{"formula": "α-cristobalite SiO2(101) surface with 4.9 single silanol groups per nm²", "case": "band of the antisymmetric N-C stretch of CH3 bonded to N (mixed with the rock of CH3 bonded to N; the higher in wavenumber of 2 such; one mode per cell) at the reacting site before the step O-Hf(C5H5)(NMe2)2* → O-HfH(C5H5)(NMe2)* + MeN=CH2 (earlier: HfCp(NMe2)3 binds at O-H and loses NMe2 as HNMe2), simulation cell of 1.6 nm²", "xc": "rev-vdW-DF2", "remark": "such values missed their lab check in r2SCAN+rVV10", "harm. freq. [cm-1]": 1149}
{"formula": "Si(110) with a chemisorbed hydrogen overlayer", "case": "band of the bend of SiH bonded to Ge and two Si (2 modes per cell) at the reacting site after the step H* + H* → H2(g) (at two bonded surface atoms (Si-H and Ge-H)), simulation cell of 1.3 nm²", "xc": "rev-vdW-DF2", "remark": "the product may have lower forms", "harmonic band position averaged over modes with intensities as weights [cm-1]": 597}